First-principles data

| Formula | Symmetry | Case | Theory | κ_lat [W/(m·K)] | Lattice contribution to thermal conductivity in the isotopically pure limit [W/(m·K)] | Lattice thermal conductivity including grain-boundary scattering (100 nm grains) [W/(m·K)] | Phonon thermal diffusivity [mm²/s] | Constant-volume volumetric heat capacity ρc_v [MJ/(m³ K)] | Heat-capacity-weighted anharmonic linewidth-to-frequency ratio in percent |
|---|---|---|---|---|---|---|---|---|---|
| orthorhombic Ca2MgP2 | Cmc2_1, orthorhombic | T/K = 600 | DFT-r2SCAN | 2.0 | 2.0 | 1.7 | 1.2 | 1.71 | 3.1 |
| GeAs2O7 | P-1 | at 300 K | DFT-r2SCAN | 7.0 | 7.0 | 4.8 | 3.2 | 2.20 | 1.5 |